Computed values

r2SCAN meta-GGA run on an extra K atom in amorphous HfAl2O5, charge +1, mean over cells (remark: a learned potential made the glass) finished: Bader charge of K at the migration saddle point = 0.76 e, total magnetisation at the diffusion saddle point = 0.0 μ_B, nearest-neighbour distance of K at the migration saddle point = 2.27 Å, network deformation energy of the glass in the activated state of the diffusion hop = 2.15 eV
r2SCAN meta-GGA run on amorphous Ta75Si25 with one Ta atom replaced by K, averaged over the different sites (remark: a learned potential made the glass) finished: Bader charge on the K atom = 0.43 e, Bader volume of K = 13.3 Å3, atomic magnetic moment of K = 0 μ_B, dNN of K = 2.61 Å